| compound | system | functional | remark | segregation energy from a substitutional site in bulk W (negative if bound) (most stable site) [eV] |
|---|---|---|---|---|
| Si at the Σ11 (113)[1-10] symmetric tilt grain boundary in bcc W | one solute atom per 1.00 nm² | PBEsol | the same calculation in r2SCAN missed its lab check | -1.71 |